At the r²SCAN+D4 level, a neutral missing K atom in Cs5KBi2 [P-6m2, no. 187] (32 atoms per supercell, pure elements as reference) shows an E_form of 1.18 eV.